{"compound": "HfSn3Se8", "space_group": "P-3m1", "system": "biaxial ε_∥ = -3.6%, (0001) plane", "method": "HSE06@PBE", "remark": "doubtful: the step to a band edge, which was taken from another method's bands, may not hold here", "theoretical smallest direct gap [eV]": 0.530}
{"compound": "t-zirconium(IV) oxide", "system": "uniaxial [001] strain of +3%", "observed": "ZrO2 (tetragonal, P42/nmc): smallest direct gap 5.87 eV (film, nanostructure, 5 nm layers in Al2O3 nanolaminate, Al2O3 absorption subtracted, optical transmission and reflection)", "method": "GW (G0W0@PBE)", "theoretical smallest direct gap [eV]": 5.750}